Simulation summary

Compound; Symmetry; Case; Method; Remark; Mean electron mass [m_e]
KHF2; I4/mcm; +1.5% uniaxial deformation along [100]; r2SCAN meta-GGA; -; 0.57
GeSi2N4; P21/m; +2% biaxial strain in the (001) plane; DFT-LDA; -; 0.47
Y3InS3Se3; R3m; -; DFT-LDA; -; 0.50
GeSc2Se2Te2; Imm2; -; DFT (PBEsol); doubtful: the gap is so narrow that the bands may be inverted; 0.39
Ba2AlTaO6; Fm-3m; -; r2SCAN meta-GGA; -; 0.93
HfTiZr2O8; Immm; on the lattice of HfTiGe2O8; r2SCAN meta-GGA; -; 0.96
Mg2SbCl; P3m1; -; r2SCAN meta-GGA; -; 0.28
NaLiNb2O6; R3; [0001]–[11-20] shear strain: +1.5%; DFT (PBE); -; 1.19
TaIrO4; P21/c; at 5 GPa; DFT (PBEsol); doubtful: the gap is so narrow that the bands may be inverted; 0.99
LiI; P63mc; -2.25% biaxial strain in the (0001) plane; DFT (PBE); -; 0.34
Zr2PtNiSn2; R3m; -3% uniaxial deformation along [1-100]; r2SCAN meta-GGA; doubtful; 0.98
WMoSSe3; P3m1; ε_biax = +1.5% in the (0001) plane; PBE+D3(BJ); doubtful; 0.66